Simulation summary

Q: What does MACE-MPA-0 (machine-learned potential) give for neutral boron at an interstitial site (B_i) in Ag3Ca4Ge (R-3m) (32-atom cell, μ_i = μ_i(pure element))?
A: The defect formation energy is 1.5 eV.